## SnCs4TeS3 [R3m]
DFT-PBE results
remark: doubtful: it includes the strain energy of another functional's geometry
E_form: -0.9 eV/atom

## NaYS2 [R-3m], (11-20) surface, 3.9 Å film
DFT-PBE results
remark: doubtful: it includes the strain energy of another functional's geometry
γ_surf: 0.6 J m⁻²

## Hf2N2O [C2/m], (100) surface, 11.1 Å film
DFT-r2SCAN results
E_vac − E_CBM: 2.7 eV

## (11-20)-oriented Ca2NCl surface [P-3m1], 7.2 Å film
HSE06@PBE results
calculated energy band gap: 1.8 eV

## (010)-oriented Mo2W3 surface [Fmmm], 6.7 Å film
DFT-PBE results
calculated energy band gap: 0.0 eV

## Bi5SnNa2 [I4/mmm]
MACE-MPA-0 (machine-learned potential) results
bulk modulus B: 39 GPa

## MoTaS2Se2 [P3m1], nitrogen incorporated on the sulfur sublattice (N_S) (next to 3 Ta), 1 in 8
PBE+D3(BJ) results
remark: doubtful
D(E) averaged from about 0.4 eV below to about 0.4 eV above EF: 0.340 states/eV per atom

## Cd3Se2Te [P-3m1], bromine incorporated on the tellurium sublattice (Br_Te), 1 in 4
DFT-PBE results
substitution energy: -1.3 eV

## (010)-oriented AlAu surface [P21/m], 8.7 Å film
DFT-PBE results
work function Φ: 4.2 eV

## AlIn2GaN4 [P-42m]
DFT (LDA) results
polycrystalline shear modulus in the Voigt-Reuss-Hill approximation: 79.48 GPa
isotropic Young's modulus in the Voigt–Reuss–Hill (VRH) scheme: 206.3 GPa
Poisson's ratio from the Hill-averaged bulk and shear moduli: 0.298
theoretical Vickers hardness (Hv, empirical model): 12.00 GPa
longitudinal wave speed cL in a polycrystal: 6.676 km/s
transverse wave speed cT in a polycrystalline solid: 3.583 km/s

## Ti3NbCN3 [R3m], neutral N-on-C antisite, 32-atom cell, from the pure elements
MACE-MPA-0 (machine-learned potential) results
defect formation enthalpy ΔHf: -1.4 eV

## Ti2ZrHfO8 [P2], neutral hafnium-on-titanium antisite (Hf_Ti) (site 1 of 2), 36-atom cell
HSE06+D3(BJ)-ATM results
calculated max. energy gap near EF: 4.508 eV
calculated energy gap between occupied and unoccupied states: 4.508 eV

## filled skutterudite Fe4LaSb12
DFT-PBE results
remark: doubtful
D(E) averaged from about 0.4 eV below to about 0.4 eV above EF: 0.365 states/eV per atom
spin polarisation in the vicinity of the Fermi level: -43.42 %

## VTa2B6 [R-3m], iron incorporated on the vanadium sublattice (Fe_V), 1 in 4
PET-OMat-S (machine-learned potential) results
substitution energy: 2.0 eV

## MoGeO4 [Cmmm]
DFT-PBE results
remark: not the ground state; without LO-TO splitting
highest phonon wavenumber at q = 0 (without LO–TO splitting): 733 cm^-1

## CsKCd2Cl6 [Fm-3m]
TPSS results
remark: doubtful
hole conductivity effective mass (directional harmonic mean): 0.586 m0